Computed values

With r²SCAN, we obtain for Si replacing Ga (site 1 of 2) in AlGa2InO6 in Cm (1 out of 6) (remark: doubtful: it includes the strain energy of another functional's geometry) a substitution energy of -0.56 eV.

With r²SCAN, we obtain for Sb substituting for S in Cs2Na2TeS in P4mm (1 in 4) (remark: doubtful: it includes the strain energy of another functional's geometry) a substitution energy of 2.60 eV.

Calculations on As substituting for S in Pb3S2Se in I4/mmm (1 in 10) with SevenNet-l3i5 (machine-learned potential) yield a substitution energy of 1.00 eV.

With rVV10, we obtain for As substituting for Te (site 3 of 3) in Hf2SeTe3 in P3m1 (1 in 12) a substitution energy of 0.76 eV.